First-principles data

We ran r2SCAN on 2H-SZn (+1.5% shear strain between [0001] and [1-100]) and found that its average nearest-neighbor distance is 2.332 Å, its shortest S–X distance (X in the first shell) is 2.331 Å and its longest S bond length in the first coordination shell is 2.337 Å.
When trigonal Ca2S3Sr (P-3m1, No. 164) (on the lattice of SrCa2Se3) is calculated with r2SCAN, the average nearest-neighbor distance is 3.011 Å and the mean S-site bond distance (CN = 6) is 3.029 Å.
We ran r2SCAN on orthorhombic Ga2PbSnSr3 (Imm2, No. 44) (on the lattice of Sr3Ga2SnGe) and found that its average nearest-neighbor distance is 2.895 Å and its mean Pb-site bond distance (CN = 2) is 2.705 Å.
When rhombohedral F3La3SSe2 (R32, No. 155) (on the lattice of Y3Se2SF3) is calculated with r2SCAN, the average nearest-neighbor distance is 2.515 Å and the mean La-site bond distance (CN = 3) is 2.281 Å.
We ran r2SCAN on AlB3N4 (P-43m) (-1.5% uniaxial strain along [110], other dimensions held) and found that its average nearest-neighbor distance is 1.623 Å, its shortest Al–X distance (X in the first shell) is 1.764 Å and its longest Al bond length in the first coordination shell is 1.769 Å.
We ran r2SCAN on tetragonal Ge2HfSi2W (P4mm, No. 99) (on the lattice of NbWGe2Si2) and found that its average nearest-neighbor distance is 2.609 Å and its mean Hf-site bond distance (CN = 10) is 2.769 Å.
We ran r2SCAN on tetragonal PdRu5Si4 (P4/mmm, No. 123) (on the lattice of Ru5GeSi4) and found that its average nearest-neighbor distance is 2.489 Å and its mean Pd-site bond distance (CN = 8) is 2.720 Å.
We ran r2SCAN on hexagonal CrSi2 (-1.5% biaxial strain in the (0001) plane, other dimensions held) and found that its average nearest-neighbor distance is 2.442 Å, its shortest Cr–X distance (X in the first shell) is 2.444 Å and its longest Cr bond length in the first coordination shell is 2.486 Å.